Calculated properties

## PbTm2S4 [Pnma]
r²SCAN results
electron density-of-states effective mass: 4.2 m_e
CB effective density of states at 300 K: 2.1e+20 cm⁻³
energy separation between the two lowest conduction bands: 0.00 eV
mh: 1.5 m_e
valence band DOS mass: 2.9 m_e
Nv at 300 K: 1.2e+20 cm⁻³

## RbTl2ErBr6 [R3]
r2SCAN+rVV10 results
electron density-of-states effective mass: 3.9 m_e
CB effective density of states at 300 K: 1.9e+20 cm⁻³
energy separation between the two lowest conduction bands: 0.15 eV
mh: 4.0 m_e
valence band DOS mass: 5.3 m_e
Nv at 300 K: 3e+20 cm⁻³

## Ca2BiCrO6 [P21/m]
r2SCAN+U results
electron density-of-states effective mass: 0.77 m_e
CB effective density of states at 300 K: 1.7e+19 cm⁻³
spacing of the two lowest conduction bands in the spin channel of the CBM: 1.05 eV
mh: 9.6 m_e
valence band DOS mass: 9.4 m_e
Nv at 300 K: 7.3e+20 cm⁻³

## K2CdPb [Cmcm]
r²SCAN results
electron density-of-states effective mass: 0.75 m_e
CB effective density of states at 300 K: 1.6e+19 cm⁻³
energy separation between the two lowest conduction bands: 0.33 eV
mh: 0.66 m_e
valence band DOS mass: 0.78 m_e
Nv at 300 K: 1.7e+19 cm⁻³

## Bi2Sn2Te5 [P-3m1]
r2SCAN+rVV10 results
electron density-of-states effective mass: 0.49 m_e
CB effective density of states at 300 K: 8.5e+18 cm⁻³
energy separation between the two lowest conduction bands: 0.12 eV
mh: 0.31 m_e
valence band DOS mass: 0.35 m_e
Nv at 300 K: 5.1e+18 cm⁻³

## Na2BO2(OH) [Pnma]
r²SCAN results
electron density-of-states effective mass: 0.52 m_e
CB effective density of states at 300 K: 9.5e+18 cm⁻³
energy separation between the two lowest conduction bands: 1.06 eV
mh: 3.6 m_e
valence band DOS mass: 6.9 m_e
Nv at 300 K: 4.5e+20 cm⁻³

## EuCrO4(OH) [P21/c]
r²SCAN results
electron density-of-states effective mass: 9.1 m_e
CB effective density of states at 300 K: 6.8e+20 cm⁻³
spacing of the two lowest conduction bands in the spin channel of the CBM: 0.00 eV
energy of the opposite-spin conduction band minimum above the CBM: 2.22 eV
mh: 32 m_e
valence band DOS mass: 15 m_e

## NpCl4 [I41/amd]
r2SCAN+rVV10 results
electron density-of-states effective mass: 6.4 m_e
CB effective density of states at 300 K: 4e+20 cm⁻³
spacing of the two lowest conduction bands in the spin channel of the CBM: 0.02 eV
energy of the opposite-spin conduction band minimum above the CBM: 0.86 eV
mh: 8.0 m_e
valence band DOS mass: 7.2 m_e

## Y2HgI6 [P-31m]
r2SCAN+rVV10 results
electron density-of-states effective mass: 2.6 m_e
CB effective density of states at 300 K: 1e+20 cm⁻³
energy separation between the two lowest conduction bands: 0.00 eV
mh: 0.59 m_e
valence band DOS mass: 0.58 m_e
Nv at 300 K: 1.1e+19 cm⁻³

## ordered K0.2Na0.8I [Immm]
r2SCAN+rVV10 results
electron density-of-states effective mass: 0.30 m_e
CB effective density of states at 300 K: 4e+18 cm⁻³
energy separation between the two lowest conduction bands: 1.12 eV
mh: 2.0 m_e
valence band DOS mass: 3.0 m_e
Nv at 300 K: 1.3e+20 cm⁻³

## K2AuBi [Cmcm]
r2SCAN+rVV10 results
electron density-of-states effective mass: 0.47 m_e
CB effective density of states at 300 K: 8.1e+18 cm⁻³
energy separation between the two lowest conduction bands: 0.17 eV
mh: 1.5 m_e
valence band DOS mass: 1.5 m_e
Nv at 300 K: 4.4e+19 cm⁻³

## C6H4F2 [P21/c]
r2SCAN+rVV10 results
electron density-of-states effective mass: 7.8 m_e
CB effective density of states at 300 K: 5.5e+20 cm⁻³
energy separation between the two lowest conduction bands: 0.00 eV
mh: 6.1 m_e
valence band DOS mass: 13 m_e
Nv at 300 K: 1.2e+21 cm⁻³

## Na2UO2Se2 [C2/m]
r²SCAN results
electron density-of-states effective mass: 26 m_e
CB effective density of states at 300 K: 3.3e+21 cm⁻³
energy separation between the two lowest conduction bands: 0.01 eV
mh: 2.2 m_e
valence band DOS mass: 5.5 m_e
Nv at 300 K: 3.2e+20 cm⁻³

## K3FeS3 [P21/c]
r2SCAN+rVV10 results
electron density-of-states effective mass: 16 m_e
CB effective density of states at 300 K: 1.6e+21 cm⁻³
spacing of the two lowest conduction bands in the spin channel of the CBM: 0.00 eV
mh: 20 m_e
valence band DOS mass: 14 m_e
Nv at 300 K: 1.3e+21 cm⁻³

## GaSiPS [P3m1]
r2SCAN+rVV10 results
electron density-of-states effective mass: 1.5 m_e
CB effective density of states at 300 K: 4.6e+19 cm⁻³
energy separation between the two lowest conduction bands: 0.30 eV
mh: 0.47 m_e
valence band DOS mass: 1.1 m_e
Nv at 300 K: 2.7e+19 cm⁻³

## La2FeSbO7 [Imma]
r2SCAN+U results
electron density-of-states effective mass: 1.7 m_e
CB effective density of states at 300 K: 5.4e+19 cm⁻³
spacing of the two lowest conduction bands in the spin channel of the CBM: 0.27 eV
mh: 3.2 m_e
valence band DOS mass: 6.5 m_e
Nv at 300 K: 4.1e+20 cm⁻³